Calculated properties

According to r²SCAN+D3(BJ)-ATM+SOC, Ta<sub>2</sub>Sn<sub>2</sub>S<sub>7</sub>Se (P3m1, no. 156) (0.5 GPa) has a V/N of 21.4 A^3/atom.
According to r²SCAN+D3(BJ), SnBiSe3 (R-3) has a V/N of 29.4 A^3/atom.